DFT results

According to r²SCAN, Sn4As(01-18) (space group R-3m) (remark: perhaps lowered by a distortion) has a γ_surf of 0.41 J/m2.

At the r²SCAN level, orthorhombic ZnAs(101) shows a γ_surf of 0.58 J/m2.

At the r²SCAN level, the (100) surface of TiSn5O12 (space group P-421m) shows a γ_surf of 1.35 J/m2.

According to r2SCAN+rVV10, NOF3(12-32) (space group R3m) has a γ_surf of 0.07 J/m2.

According to r²SCAN, Ag2PdO3(10-11) (space group R3c) (remark: may be polar) has a γ_surf of 0.85 J/m2.

According to r²SCAN, the (001) surface of Mg2RhSi2 (space group C2/m) has a γ_surf of 1.24 J/m2.

At the r²SCAN level, TaAlSi(131) (space group Cmcm) shows a γ_surf of 1.71 J/m2.

At the r2SCAN+rVV10 level, the (21-31) surface of Sr6Nb7O21 (space group R-3) shows a γ_surf of 1.39 J/m2.

At the r2SCAN+rVV10 level, the (100) surface of Ag3Sn3Ge2P6 (space group I-43m) shows a γ_surf of 1.08 J/m2.

At the r2SCAN+rVV10 level, Cs6SBr(11-2) (space group C2/m) shows a γ_surf of 0.14 J/m2.

At the r²SCAN level, PtBe4Al(0001) (space group R-3m) shows a γ_surf of 1.61 J/m2.

According to r2SCAN+rVV10, NaPt2S3(11-25) (space group P63mc) (remark: may be polar) has a γ_surf of 0.90 J/m2.

At the r²SCAN level, the (001) surface of TaW2B (space group I41/amd) shows a γ_surf of 3.45 J/m2.

According to r²SCAN, the (601) surface of Ba2Te7O16 (space group C2) (remark: perhaps lowered by a distortion) has a γ_surf of 0.41 J/m2.

At the r²SCAN level, Sc8O7N(111) (space group Fm-3m) shows a γ_surf of 1.36 J/m2.

At the r2SCAN+rVV10 level, RuN3F2(20-1) (space group C2/m) shows a γ_surf of 0.14 J/m2.